First-principles data

compound, space group, system, theory, remark, surface energy σ [J m-2], expt.
MnGaSi (001), "P4/nmm, tetragonal", -, r²SCAN, -, 1.57, -
NaTi2O4, Pnma, (201) surface, r²SCAN, -, 1.08, -
V8Co (10-11), "R-3, rhombohedral", -, r²SCAN, -, 2.74, -
V8MoTc2 (110), "C2/m, monoclinic", -, r²SCAN, -, 3.15, -
body-centered cubic Ta (110), -, -, r²SCAN, -, 2.57, "Ta (Im-3m): mean surface energy = 2.5 J/m² (solid-vapor, at the melting point)"
SrAlIO6, P312, (11-22) surface, r²SCAN, -, 1.18, -
Ti2VO5 (11-2), "C2/c, monoclinic", -, r²SCAN, -, 1.38, -
MgPtO3, R3c, (11-23) surface, r²SCAN, may be polar, 2.02, -